Simulation summary

We ran r2SCAN on r2SCAN+rVV10 geometries on a surface Mo atom (bonded to O, H and 10 Mo, and to N of the adsorbate; 1.1 Å below the adsorbate-free surface's top heavy atom) beside the adsorbed product of the step N2H4 → NHNH2* + H* (N2H4 dissociates at a bond to H) on Mo(110) with half a monolayer of O adsorbed at three-fold hollows in a (2×1) pattern (coverage 0.89 per nm²) (remark: the product may have lower forms) and found that its Bader charge of Mo (ground state) is 0.73 e and its Bader charge of Mo (with the core hole, counting its charge) is 0.27 e.